Computed values

formula & space group & system & functional & remark & surface energy [J/m²] \\
\hline
Mg4In34CrSnN40 & Pm & (210) surface, no spin & DFT-r2SCAN & - & 1.46 \\
CuBi$_{2}$AgCl$_{8}$(010) & P2/c, no. 13 & - & DFT-r2SCAN & - & 0.13 \\
Li4NH & I41/a & (100) surface & DFT-r2SCAN & - & 0.69 \\
Ni2GeAs & P-6m2 & (11-22) surface, no spin & DFT (LDA) & perhaps lowered by a distortion & 1.38 \\
Sn$_{2}$InCuPt$_{2}$Ti$_{3}$(141) & Imm2, no. 44 & - & DFT-r2SCAN & may be polar & 1.86 \\
Ta$_{2}$Ce$_{2}$C$_{3}$(001) & C2/m, no. 12 & - & DFT-PBEsol & - & 1.43 \\
TaZnLaSrO$_{6}$(10-1) & P2$_{1}$, no. 4 & - & DFT-r2SCAN & - & 1.20 \\
YThBeAl2Si3 & P3m1 & (0001) surface & DFT (LDA) & - & 1.06 \\
MgAuAl & F-43m & (210) surface & DFT-r2SCAN & - & 1.04 \\
Fe$_{4}$Lu$_{3}$Si$_{8}$Tb(100) slab & No. 6 & ISPIN = 1 & DFT-r2SCAN & - & 1.66 \\
Se$_{3}$S(100) & C2, no. 5 & - & r2SCAN+rVV10 & - & 0.17 \\
OsSbP & P21/c & (100) surface & DFT-r2SCAN & - & 1.28 \\